We ran DFT (LDA) on BaAuAlH6 (F-43m) and found that its mean atomic volume is 12.4 Å3/atom.
When VSnPtSe6 (Cm) (spins alternating (110) planes) is calculated with r2SCAN+D3(BJ) (remark: doubtful: it includes the strain energy of another functional's geometry), the total energy referenced to the ferromagnetically initialised calculation is 38.05 meV per V atom.